Simulation summary

compound & symmetry & theory & remark & E$_{mix}$ (ref. TlGaF$_{6}$ and TlGaCl$_{6}$, both R$\bar{3}$) [meV/atom] \\
\hline
TlGaCl$_{2}$F$_{4}$ & C2/m & r2SCAN+D3(BJ)-ATM & doubtful: it includes the strain energy of another functional's geometry & 16.52 \\